First-principles data

Crystal, Case, Functional, Remark, Result
wurtzite GaN, "tin-on-gallium substitution adjacent to the hydrogen interstitial (Sn_{Ga}–Hᵢ), charge +1, spin 1/2, about Cs symmetry, nucleus: Ga with 4 N at 1.93 to 1.95 Å, 3.27 Å from the atom with the most spin, mean of 2 alike", DFT-HSE06, this charge is never the stable one, e²qQ/h for ⁶⁹Ga 8.68 MHz; EFG asymmetry (Vxx − Vyy)/Vzz 0.88; site spin magnetisation (Voronoi-cell integration) 0.007 electrons; Ns↑ − Ns↓ in the atom's PAW sphere 0.002 electrons; p contribution to the site's PAW-sphere spin magnetisation 0.003 electrons; integrated d spin density inside the atomic PAW sphere 0.002 electrons
initially bare 4H-SiC(112̄0) slab + 11.2 F nm⁻², "reaction HF(g) → F(surface) + 1/2 H2(g), simulation cell with a 1.07 nm² cross-section parallel to the surface", rev-vdW-DF2//r2SCAN+rVV10, "r2SCAN+rVV10 missed its lab check on metals; a rebuilt layer, which a real surface needn't reach", mean reaction energy between zero coverage and this coverage -1.66 eV